crystal & symmetry & method & result \\
\hline
Au$_{3}$CsS$_{2}$ & P$\bar{3}$m1, no. 164 & r²SCAN+rVV10 & conduction-band density-of-states effective mass 0.83 mₑ; conduction-band effective DOS at 300 K 1.9e+19 per cm³; gap to the next-higher conduction band 0.00 eV; m$_{h}$* 0.58 mₑ; DOS effective mass m*$_{DOS}$ (holes) 1.1 mₑ; effective DOS N$_{v}$ (T = 300 K) 2.8e+19 per cm³ \\
Rh$_{8}$W & I4/mmm, no. 139 & r2SCAN meta-GGA & reflectance at 450 nm 74 %; reflectance at 550 nm 73 %; reflectance at 633 nm 73 %; reflectance at 650 nm 73 % \\
AgGe$_{13}$Si$_{17}$P & Pm, no. 6 & r2SCAN meta-GGA & closest Si–P contact distance 2.20 Å; closest Ge–P contact distance 2.32 Å; nearest-neighbour Si–Si distance 2.34 Å; closest Ge–Si contact distance 2.38 Å; closest Ag–Si contact distance 2.40 Å \\
Cs2AcPuO6 & Fm-3m & r²SCAN+U & maximum spin moment within an atomic sphere 1.31 μB \\
TiCuSiAs & P4/nmm & r2SCAN meta-GGA & mean imaginary part of the interband dielectric function from 800 to 2500 nm 29 \\
Ta10TeSe3 & P4mm & r²SCAN+rVV10 & plasma frequency ω$_{p}$ 3.33 eV; Fermi-surface rms average of v$_{F}$ 3.65 ×10⁵ m/s; ρ$_{0}$ × λ 17.4 ×10⁻¹⁶ Ω m²; ħω_p,min 1.34 eV; maximum plasma energy ħω_p 3.97 eV; ρλ product along the best axis 12.4 ×10⁻¹⁶ Ω m² \\
In$_{4}$ZnAu$_{3}$Sr$_{2}$ & P$\bar{4}$m2, no. 115 & r2SCAN meta-GGA & interband contribution to ε$_{2}$ at 0.5 eV 51; interband contribution to ε$_{2}$ at 0.75 eV 27; interband contribution to ε$_{2}$ at 1 eV 28; interband contribution to ε$_{2}$ at 1.25 eV 20; interband contribution to ε$_{2}$ at 1.5 eV 18; interband contribution to ε$_{2}$ at 2 eV 17 \\
Pt$_{2}$SrP$_{2}$ & P4/nmm, no. 129 & r2SCAN meta-GGA & N(E$_{F}$) 0.66 per eV per atom \\